First-principles data

Within GW (G0W0@r2SCAN), AgCuGa$_2$O$_4$ (space group P-6m2, no. 187) is found to have a Z factor at the valence band edge of 0.69 and a quasiparticle renormalization factor Z at the CBM of 0.78.